Relaxed structures from a DFT study of As on Ga's site at the Ga core of the Lomer edge dislocation in GaAs (F-43m)

They can include metastable forms and reference structures, such as a clean host or a free molecule. Learned potentials proposed many of the starting structures, and made any amorphous part.

The defect in the dipole's cell (As281Ga279), relaxed in r2SCAN:
560
Lattice="19.9079 -20.1493 -2.0116 19.9108 20.1493 1.9971 0 0 16.0337" pbc="T T T"
Ga 19.942 -18.005 -0.007
As 22.032 -16.566 -0.008
As 18.067 -16.512 -0.007
Ga 24.419 -12.279 -0.008
Ga 20.431 -12.248 -0.007
Ga 16.54 -12.14 -0.006
Ga 12.629 -11.976 -0.005
As 26.489 -10.861 0
As 18.526 -10.751 -0.006
As 22.443 -10.808 -0.007
As 10.615 -10.67 -0.004
As 14.635 -10.675 -0.005
Ga 8.633 -6.674 -0.003
Ga 12.598 -6.673 -0.005
Ga 16.497 -6.562 -0.006
Ga 20.368 -6.475 -0.008
Ga 24.375 -6.464 -0.009
Ga 28.468 -6.378 -0.01
Ga 32.583 -6.378 -0.011
As 10.615 -5.361 -0.004
As 6.727 -5.223 -0.003
As 14.503 -5.222 -0.005
As 18.357 -5.038 -0.007
As 22.317 -5.024 -0.008
As 26.357 -4.974 -0.01
As 34.694 -4.975 -0.012
As 30.525 -4.855 -0.011
Ga 9.397 -1.244 -0.004
Ga 11.833 -1.243 -0.004
Ga 5.533 -0.836 -0.002
Ga 15.698 -0.835 -0.006
Ga 1.533 -0.744 0
Ga 19.699 -0.743 -0.008
Ga 23.732 -0.699 -0.009
Ga 37.319 -0.699 -0.014
Ga 27.821 -0.622 -0.01
Ga 33.231 -0.621 -0.012
As 19.549 -19.405 1.998
Ga 18.287 -15.095 1.997
Ga 22.252 -15.141 1.995
As 20.324 -13.672 1.996
As 24.341 -13.736 1.994
As 16.473 -13.518 1.998
Ga 18.527 -9.358 1.998
Ga 22.45 -9.363 1.997
Ga 26.488 -9.378 2.001
Ga 10.615 -9.329 2.001
Ga 14.625 -9.33 1.999
As 8.607 -8.014 2.002
As 12.623 -8.014 2
As 16.576 -7.93 1.999
As 20.467 -7.897 1.998
As 24.455 -7.918 2
As 28.511 -7.875 1.994
Ga 10.615 -4.031 2.002
Ga 6.843 -3.864 2.001
Ga 14.388 -3.862 2
Ga 18.166 -3.628 1.998
Ga 22.132 -3.594 1.996
Ga 26.223 -3.52 1.995
Ga 34.829 -3.52 1.993
Ga 30.526 -3.361 1.993
As 8.791 -2.513 2.002
As 12.439 -2.514 2.002
As 5.113 -2.221 2.005
As 16.118 -2.22 2.001
As 20.052 -2.148 1.997
As 24.061 -2.118 1.996
As 36.989 -2.117 1.991
As 28.225 -2.023 1.994
As 32.827 -2.024 1.992
Ga 8.134 1.876 2.004
Ga 13.098 1.876 2.002
Ga 4.041 2.096 2.004
Ga 17.191 2.097 1.996
Ga 21.199 2.144 1.997
Ga 25.133 2.205 1.996
Ga 35.919 2.206 1.991
Ga 28.793 2.683 1.994
Ga 32.257 2.68 1.993
As 10.615 2.98 2.039
As 6.223 3.469 1.999
As 15.009 3.469 1.995
As 19.109 3.583 1.997
As 23.074 3.636 1.997
As 26.771 3.934 1.994
As 34.279 3.933 1.992
As 30.526 4.279 1.993
Ga 8.566 7.745 2.01
Ga 12.669 7.746 2.008
Ga 16.723 7.87 2
Ga 20.711 7.901 1.997
Ga 24.601 8.009 1.995
Ga 28.512 8.173 1.994
As 10.617 9.237 1.996
As 14.652 9.289 2.01
As 18.698 9.341 2
As 22.616 9.399 1.996
As 26.506 9.473 1.995
Ga 24.644 13.587 1.995
Ga 16.768 13.685 2
Ga 20.773 13.674 1.997
As 18.825 15.125 1.998
As 22.784 15.11 1.996
Ga 19.946 -18.003 4.001
As 22.04 -16.565 4
As 18.07 -16.511 4.001
Ga 24.43 -12.282 3.999
Ga 20.438 -12.248 4.001
Ga 16.543 -12.141 4.002
Ga 12.63 -11.977 4.003
As 26.51 -10.883 3.996
As 18.53 -10.753 4.002
As 22.452 -10.812 3.999
As 10.615 -10.672 4.004
As 14.637 -10.677 4.003
Ga 8.633 -6.674 4.006
Ga 12.598 -6.673 4.004
Ga 16.497 -6.562 4.003
Ga 20.368 -6.475 4.002
Ga 24.374 -6.462 4.003
Ga 28.47 -6.379 3.998
Ga 32.581 -6.379 3.997
As 10.615 -5.361 4.006
As 6.727 -5.223 4.006
As 14.503 -5.222 4.005
As 18.356 -5.038 4.003
As 22.316 -5.023 4.002
As 26.357 -4.975 3.999
As 34.693 -4.975 3.997
As 30.525 -4.854 3.998
Ga 9.397 -1.236 4.004
Ga 11.833 -1.235 4.004
Ga 5.539 -0.831 4.012
Ga 15.692 -0.83 4.007
Ga 1.535 -0.742 4.008
Ga 19.696 -0.741 4.001
Ga 23.732 -0.699 4
Ga 37.32 -0.698 3.995
Ga 27.821 -0.621 3.998
Ga 33.231 -0.621 3.997
As 7.732 0.517 4.017
As 13.499 0.517 4.014
As 3.67 0.694 4.009
As 17.562 0.695 4.001
As 21.592 0.744 4.001
As 25.626 0.817 4
As 35.426 0.818 3.995
As 29.281 1.345 3.998
As 31.768 1.343 3.997
Ga 10.616 4.624 3.983
Ga 6.397 4.91 4.005
Ga 14.836 4.91 4.001
Ga 18.889 5.008 4.001
Ga 22.854 5.053 4
Ga 26.681 5.307 3.998
Ga 34.37 5.306 3.996
Ga 30.526 5.578 3.997
As 8.578 6.211 3.994
As 12.655 6.211 3.993
As 16.799 6.412 4.001
As 20.817 6.477 4.001
As 24.667 6.632 3.999
As 28.517 6.838 3.998
As 32.535 6.839 3.996
Ga 10.617 10.744 4
Ga 14.654 10.771 4.01
Ga 18.692 10.786 4.004
Ga 22.615 10.792 4.001
Ga 26.517 10.818 3.999
As 16.688 12.231 4.009
As 24.566 12.219 4
As 12.631 12.274 4.005
As 20.674 12.252 4.002
Ga 22.976 16.521 4.001
Ga 19.011 16.555 4.003
As 21.09 18.001 4.002
As 19.552 -19.404 6.005
Ga 18.289 -15.095 6.005
Ga 22.255 -15.14 6.004
As 20.326 -13.672 6.005
As 24.344 -13.736 6.003
As 16.475 -13.518 6.007
Ga 18.529 -9.359 6.006
Ga 22.455 -9.366 6.003
Ga 26.501 -9.396 6.002
Ga 10.616 -9.33 6.009
Ga 14.626 -9.331 6.007
As 8.606 -8.016 6.01
As 12.624 -8.015 6.008
As 16.577 -7.931 6.007
As 20.471 -7.9 6.005
As 24.464 -7.928 6.003
As 28.512 -7.877 6.002
Ga 10.615 -4.027 6.009
Ga 6.844 -3.862 6.01
Ga 14.386 -3.86 6.008
Ga 18.165 -3.627 6.008
Ga 22.128 -3.591 6.004
Ga 26.223 -3.519 6.003
Ga 34.829 -3.52 6
Ga 30.526 -3.359 6.001
As 8.79 -2.51 6.009
As 12.438 -2.51 6.009
As 5.115 -2.218 6.015
As 16.116 -2.218 6.011
As 20.049 -2.145 6.005
As 24.061 -2.118 6.004
As 36.99 -2.117 5.999
As 28.224 -2.022 6.002
As 32.827 -2.023 6.001
Ga 8.178 1.911 6.01
Ga 13.054 1.911 6.007
Ga 4.049 2.099 6.012
Ga 17.183 2.099 6.005
Ga 21.195 2.146 6.004
Ga 25.131 2.206 6.004
Ga 35.921 2.207 5.999
Ga 28.792 2.683 6.002
Ga 32.258 2.681 6.001
As 10.616 3.107 6
As 6.236 3.469 6.01
As 14.996 3.468 6.007
As 19.101 3.585 6.006
As 23.07 3.637 6.005
As 26.77 3.934 6.003
As 34.28 3.933 6
As 30.526 4.279 6.001
Ga 8.6 7.715 6.005
Ga 12.633 7.715 6.004
Ga 16.711 7.866 6.006
Ga 20.704 7.9 6.005
Ga 24.597 8.009 6.003
Ga 28.511 8.172 6.002
As 10.617 9.241 6.006
As 14.631 9.266 6.006
As 18.689 9.337 6.006
As 22.611 9.397 6.004
As 26.504 9.472 6.003
Ga 24.645 13.587 6.004
Ga 16.769 13.686 6.011
Ga 20.774 13.674 6.007
As 18.826 15.126 6.009
As 22.785 15.111 6.006
Ga 19.946 -18.003 8.01
As 22.04 -16.565 8.008
As 18.07 -16.511 8.009
Ga 24.43 -12.282 8.008
Ga 20.438 -12.248 8.009
Ga 16.544 -12.141 8.011
Ga 12.63 -11.977 8.012
As 26.51 -10.883 8.008
As 18.53 -10.753 8.01
As 22.452 -10.812 8.008
As 10.615 -10.672 8.013
As 14.637 -10.677 8.011
Ga 8.633 -6.673 8.013
Ga 12.598 -6.672 8.011
Ga 16.496 -6.562 8.01
Ga 20.369 -6.476 8.008
Ga 24.373 -6.462 8.003
Ga 28.47 -6.379 8.006
Ga 32.581 -6.379 8.005
As 10.615 -5.36 8.012
As 6.728 -5.223 8.013
As 14.502 -5.221 8.011
As 18.357 -5.04 8.009
As 22.316 -5.023 8.006
As 26.357 -4.975 8.006
As 34.693 -4.976 8.004
As 30.525 -4.854 8.004
Ga 9.398 -1.236 8.013
Ga 11.832 -1.235 8.013
Ga 5.549 -0.822 8.015
Ga 15.681 -0.821 8.011
Ga 1.539 -0.741 8.017
Ga 19.693 -0.741 8.01
Ga 23.73 -0.698 8.008
Ga 37.321 -0.698 8.003
Ga 27.82 -0.621 8.006
Ga 33.232 -0.62 8.005
As 7.748 0.53 8.014
As 13.483 0.53 8.011
As 3.675 0.696 8.017
As 17.557 0.696 8.009
As 21.588 0.745 8.009
As 25.625 0.818 8.008
As 35.428 0.819 8.003
As 29.281 1.345 8.006
As 31.768 1.344 8.005
Ga 10.617 4.634 8.013
Ga 6.4 4.912 8.015
Ga 14.833 4.911 8.011
Ga 18.886 5.009 8.01
Ga 22.852 5.054 8.009
Ga 26.68 5.307 8.007
Ga 34.371 5.306 8.004
Ga 30.526 5.578 8.006
As 8.58 6.214 8.013
As 12.653 6.214 8.012
As 16.796 6.412 8.011
As 20.815 6.477 8.009
As 24.666 6.632 8.007
As 28.517 6.838 8.006
As 32.535 6.838 8.005
Ga 10.617 10.744 8.013
Ga 14.641 10.753 8.012
Ga 18.687 10.782 8.01
Ga 22.612 10.79 8.008
Ga 26.515 10.817 8.007
As 16.678 12.22 8.011
As 20.67 12.249 8.009
As 24.564 12.217 8.008
As 12.63 12.272 8.012
Ga 22.978 16.522 8.011
Ga 19.014 16.558 8.011
As 21.093 18.004 8.01
As 19.548 -19.405 10.013
Ga 18.287 -15.095 10.014
Ga 22.252 -15.141 10.013
As 20.324 -13.672 10.013
As 24.341 -13.737 10.013
As 16.473 -13.518 10.015
Ga 18.527 -9.358 10.013
Ga 22.45 -9.363 10.01
Ga 26.488 -9.378 10.004
Ga 10.615 -9.329 10.016
Ga 14.625 -9.331 10.015
As 8.607 -8.015 10.017
As 12.623 -8.014 10.015
As 16.575 -7.93 10.014
As 20.468 -7.898 10.012
As 24.454 -7.918 10.006
As 28.511 -7.875 10.01
Ga 10.614 -4.028 10.016
Ga 6.844 -3.863 10.017
Ga 14.387 -3.86 10.016
Ga 18.165 -3.627 10.011
Ga 22.131 -3.594 10.011
Ga 26.222 -3.52 10.01
Ga 34.829 -3.52 10.008
Ga 30.526 -3.361 10.009
As 8.79 -2.511 10.017
As 12.439 -2.511 10.017
As 5.114 -2.219 10.015
As 16.117 -2.218 10.01
As 20.051 -2.147 10.013
As 24.061 -2.118 10.012
As 36.99 -2.117 10.006
As 28.225 -2.024 10.01
As 32.827 -2.024 10.008
Ga 8.179 1.911 10.018
Ga 13.054 1.911 10.015
Ga 4.049 2.099 10.021
Ga 17.183 2.099 10.014
Ga 21.195 2.146 10.013
Ga 25.131 2.206 10.013
Ga 35.921 2.207 10.007
Ga 28.792 2.683 10.01
Ga 32.258 2.681 10.009
As 10.616 3.107 10.026
As 6.236 3.469 10.019
As 14.996 3.468 10.016
As 19.101 3.585 10.014
As 23.07 3.637 10.013
As 26.77 3.934 10.011
As 34.28 3.933 10.009
As 30.526 4.279 10.01
Ga 8.601 7.715 10.021
Ga 12.633 7.715 10.02
Ga 16.711 7.866 10.015
Ga 20.704 7.9 10.014
Ga 24.597 8.009 10.012
Ga 28.511 8.172 10.011
As 10.617 9.241 10.02
As 14.631 9.266 10.018
As 18.689 9.337 10.015
As 22.611 9.397 10.012
As 26.504 9.471 10.011
Ga 24.645 13.587 10.011
Ga 16.769 13.686 10.012
Ga 20.773 13.673 10.012
As 18.826 15.126 10.012
As 22.784 15.109 10.012
Ga 19.942 -18.005 12.017
As 22.032 -16.567 12.016
As 18.066 -16.512 12.017
Ga 24.419 -12.279 12.014
Ga 20.431 -12.247 12.017
Ga 16.54 -12.14 12.019
Ga 12.629 -11.976 12.02
As 26.489 -10.861 12.005
As 18.525 -10.751 12.018
As 22.444 -10.808 12.014
As 10.615 -10.671 12.021
As 14.635 -10.675 12.019
Ga 8.633 -6.674 12.021
Ga 12.598 -6.673 12.019
Ga 16.497 -6.562 12.019
Ga 20.368 -6.475 12.016
Ga 24.375 -6.464 12.014
Ga 28.468 -6.378 12.014
Ga 32.583 -6.378 12.013
As 10.615 -5.362 12.019
As 6.727 -5.223 12.021
As 14.503 -5.222 12.02
As 18.356 -5.038 12.017
As 22.317 -5.024 12.016
As 26.357 -4.974 12.014
As 34.694 -4.975 12.012
As 30.525 -4.855 12.013
Ga 9.397 -1.236 12.021
Ga 11.833 -1.236 12.022
Ga 5.538 -0.831 12.018
Ga 15.692 -0.83 12.013
Ga 1.535 -0.743 12.024
Ga 19.697 -0.742 12.017
Ga 23.732 -0.699 12.016
Ga 37.319 -0.699 12.011
Ga 27.821 -0.622 12.015
Ga 33.231 -0.621 12.012
As 7.732 0.517 12.011
As 13.499 0.517 12.008
As 3.669 0.693 12.024
As 17.562 0.694 12.017
As 21.592 0.744 12.016
As 25.626 0.817 12.016
As 35.426 0.818 12.011
As 29.281 1.344 12.014
As 31.768 1.343 12.013
Ga 10.616 4.624 12.043
Ga 6.397 4.91 12.024
Ga 14.836 4.91 12.021
Ga 18.889 5.008 12.019
Ga 22.854 5.053 12.018
Ga 26.681 5.307 12.015
Ga 34.37 5.306 12.013
Ga 30.526 5.578 12.014
As 8.578 6.211 12.033
As 12.655 6.211 12.032
As 16.799 6.412 12.02
As 20.817 6.477 12.018
As 24.667 6.632 12.016
As 28.517 6.838 12.015
As 32.535 6.839 12.013
Ga 10.617 10.744 12.026
Ga 14.654 10.771 12.013
Ga 18.692 10.785 12.017
Ga 22.614 10.791 12.016
Ga 26.516 10.818 12.015
As 16.687 12.23 12.015
As 24.566 12.218 12.015
As 12.631 12.274 12.02
As 20.674 12.251 12.017
Ga 22.977 16.521 12.015
Ga 19.011 16.555 12.018
As 21.091 18.002 12.017
As 19.548 -19.405 14.022
Ga 18.274 -15.096 14.022
Ga 22.223 -15.14 14.021
As 20.303 -13.669 14.021
As 24.293 -13.729 14.02
As 16.465 -13.517 14.023
Ga 18.527 -9.358 14.023
Ga 22.451 -9.364 14.02
Ga 26.494 -9.385 14.019
Ga 10.616 -9.329 14.025
Ga 14.625 -9.331 14.024
As 8.607 -8.015 14.026
As 12.623 -8.014 14.024
As 16.576 -7.93 14.023
As 20.468 -7.898 14.021
As 24.458 -7.923 14.019
As 28.511 -7.874 14.019
Ga 10.615 -4.031 14.024
Ga 6.843 -3.864 14.025
Ga 14.388 -3.862 14.024
Ga 18.166 -3.628 14.021
Ga 22.132 -3.594 14.02
Ga 26.222 -3.52 14.019
Ga 34.829 -3.52 14.017
Ga 30.526 -3.362 14.018
As 8.791 -2.513 14.023
As 12.439 -2.514 14.024
As 5.113 -2.221 14.025
As 16.118 -2.22 14.02
As 20.051 -2.148 14.021
As 24.061 -2.118 14.02
As 36.989 -2.118 14.015
As 28.225 -2.024 14.019
As 32.827 -2.024 14.017
Ga 8.134 1.875 14.024
Ga 13.098 1.875 14.021
Ga 4.041 2.095 14.029
Ga 17.191 2.096 14.022
Ga 21.199 2.144 14.02
Ga 25.133 2.205 14.021
Ga 35.919 2.205 14.015
Ga 28.793 2.682 14.018
Ga 32.258 2.68 14.017
As 10.615 2.98 13.987
As 6.223 3.469 14.03
As 15.009 3.469 14.027
As 19.109 3.583 14.022
As 23.074 3.636 14.021
As 26.771 3.934 14.019
As 34.279 3.933 14.017
As 30.526 4.278 14.018
Ga 8.566 7.745 14.018
Ga 12.668 7.746 14.016
Ga 16.722 7.87 14.021
Ga 20.711 7.901 14.021
Ga 24.601 8.009 14.02
Ga 28.512 8.173 14.019
As 10.617 9.237 14.03
As 14.652 9.288 14.014
As 18.698 9.341 14.021
As 22.615 9.399 14.02
As 26.506 9.473 14.019
Ga 24.644 13.586 14.019
Ga 16.768 13.684 14.023
Ga 20.774 13.674 14.021
As 18.825 15.125 14.022
As 22.785 15.111 14.02
As 7.729 0.504 16.031
As 13.502 0.505 16.028
As 3.667 0.692 16.033
As 17.564 0.693 16.026
As 21.592 0.744 16.026
As 25.627 0.817 16.025
As 35.426 0.818 16.02
As 29.282 1.345 16.023
As 31.768 1.344 16.022
As 10.616 4.605 16.03
Ga 6.332 4.924 16.031
Ga 14.899 4.925 16.028
Ga 18.919 5.009 16.027
Ga 22.867 5.053 16.026
Ga 26.686 5.307 16.024
Ga 34.365 5.306 16.021
Ga 30.526 5.578 16.022
As 8.425 6.296 16.031
As 12.809 6.299 16.029
As 16.847 6.42 16.027
As 20.839 6.48 16.026
As 24.675 6.633 16.024
As 28.519 6.839 16.023
As 32.532 6.84 16.022
Ga 10.617 10.748 16.03
Ga 14.649 10.764 16.029
Ga 18.691 10.784 16.027
Ga 22.614 10.791 16.025
Ga 26.516 10.818 16.024
As 16.684 12.226 16.028
As 24.565 12.219 16.024
As 12.631 12.275 16.029
As 20.673 12.251 16.026
Ga 22.976 16.521 16.025
Ga 19.011 16.555 16.027
As 21.091 18.001 16.026
